Computed values

layer of wurtzite-phase BP 10 micrometres thick containing 2 × 10¹⁵ dopants per cubic centimetre; VASP (PBE) (remark: an upper limit); log10 of the tunnelling current at breakdown: -20 A/cm²
GaAs with a thickness of 0.5 µm and a doping concentration of 2 × 10¹⁵ cm⁻³; VASP (mBJ) (remark: an upper limit); log10 of the tunnelling current at breakdown: -20 A/cm²
hexagonal (2H) SiC of thickness 6 µm and dopant concentration 1·10¹⁶ cm⁻³; VASP (PBE) (remark: an upper limit); log10 of the tunnelling current at breakdown: -20 A/cm²
Ga4As3P with a thickness of 0.92 µm and a doping concentration of 1 × 10¹⁵ cm⁻³; VASP (mBJ) (remark: an upper limit); log10 of the tunnelling current at breakdown: -20 A/cm²